Calculated properties

According to r2SCAN, SnHgTl2S4 (space group C2) has a mean radius of the first coordination shell around the thallium site of 3.355 Å. At the PBEsol level, Tl4BaSb2 (space group C2/m) shows a mean radius of the first coordination shell around the thallium site of 3.306 Å.